Computed values

Formula, System, Functional, Remark, ΔE_ads (negative for stable adsorption) [eV]
adsorbed RuCl4 on Ru(0001) with preadsorbed CH3 at 5.9 per nm², cell cross-section 1.02 nm^2, optB88-vdW//rev-vdW-DF2, the same calculation in rev-vdW-DF2 missed its lab check on clean surfaces, -4.41